Simulation summary

MACE-MPA-0 (machine-learned potential) gives L12 CrPd3 in Pm-3m, cubic (-0.8% biaxial strain in the (001) plane) a volume of 15.0 Å³/atom.